Calculated properties

| Compound | Symmetry | Case | Method | Remark | Effective mass of electrons [mₑ] | experiment |
|---|---|---|---|---|---|---|
| GeBiInTe4 | - | freestanding sheet | DFT-LDA | - | 0.24 | - |
| ordered GeS0.5Te0.5 | Cm | (001) plane strained biaxially by +2%, remaining dimensions unchanged | DFT (PBEsol) | - | 0.15 | - |
| ScCu3In2O6 | C2/m | uniaxial strain ∥ [010]: +1.5%, transverse dimensions constant | DFT (PBEsol) | - | 0.54 | - |
| Pb2ZrSnO6 | Pmm2 | - | DFT (PBE) | - | 0.47 | - |
| SiO2 | Pna21 | - | PW91 | - | 0.73 | SiO2 (amorphous): electron mass = 0.5 m_e (film, tunnelling effective mass, thermally grown thin oxide, Fowler-Nordheim tunnelling) |
| ordered AlP0.75As0.25 | Pm | (100) plane strained biaxially by +0.75% | DFT (PBEsol) | - | 0.32 | - |
| AlB2N3 | Cmcm | - | rev-vdW-DF2 | - | 0.53 | - |
| orthorhombic GeS | Pnma | uniaxially strained by +1% along [001] | GLLB-SC | - | 0.29 | - |
| ordered Hg0.25Zn0.75S | P3m1 | - | mBJ | - | 0.27 | - |
| zinc-blende GaP | - | - | DFT (PBE) | - | 0.10 | electron mass = 0.35 m_e (zincblende) |
| Ba2ZrSi2O8 | P4bm | - | DFT (PBE) | - | 0.50 | - |
| Ag4FCl3 | P4/mmm | - | GFN1-xTB (tight binding) | - | 0.90 | - |
| GeSn2N4 | P21/m | - | DFT (PBE) | - | 0.11 | - |
| MgSe | P63mc | +3.6% shear strain between [11-20] and [1-100] | DFT (PBE) | - | 0.19 | - |
| Ga3AlAs4 | Cm | +4.5% uniaxial strain along [001] | DFT (PBEsol) | - | 0.04 | - |
| Sr2OBr2 | Cmmm | on the lattice of Sr2OCl2 | LAK | - | 0.58 | - |
| CaH12O6Br2 | P321 | uniaxially strained by +1% along [0001] | vdW-DF-cx | - | 0.40 | - |
| CaMn2O4 | C2/c | - | DFT (PBE) | doubtful | 1.91 | - |
| ZnWO4 | P2/c | +3% shear strain between [100] and [010] | DFT (PBEsol) | - | 1.38 | - |
| InSbSe3 | R3m | (0001) plane strained biaxially by +1.5% | DFT-LDA | - | 0.33 | - |
| VCoSi | F-43m | - | DFT (PBEsol) | - | 0.32 | - |
| MoSeS | P-6m2 | (0001) plane strained biaxially by +1.5%, remaining dimensions unchanged | PBE+D3(BJ) | - | 0.75 | - |
| orthorhombic SiS2 | - | uniaxial strain ∥ [010]: -2.25%, transverse dimensions constant | PBE+D3 | - | 0.94 | - |
| ordered Cs0.5Li0.5Se | P63/mmc | - | DFT-LDA | - | 0.51 | - |
| YSeH | P-6m2 | (0001) plane strained biaxially by +1.5% | revPBE | - | 0.28 | - |
| Mg3SSe2 | Imm2 | - | DFT (PBEsol) | - | 0.20 | - |
| AlTaO4 | Cmc21 | +0.75% biaxial strain in the (001) plane | DFT (PBEsol) | doubtful | 2.16 | - |
| ordered Sn0.75Si0.25O2 | P2/m | at 5 GPa | DFT (PBEsol) | - | 0.23 | - |
| In3GaSe4 | P3m1 | +1% uniaxial strain along [0001], other dimensions held | r2SCAN+D3(BJ) | - | 0.12 | - |
| GaBO2S | Ima2 | - | PBE+D3(BJ) | - | 0.37 | - |
| ordered inverse spinel Mg2TiO4 | - | (001) plane strained biaxially by -3% | DFT (r2SCAN) | - | 2.92 | - |
| Ga5PAs4 | R3m | +1.5% biaxial strain in the (0001) plane, other dimensions held | DFT (r2SCAN) | - | 0.06 | - |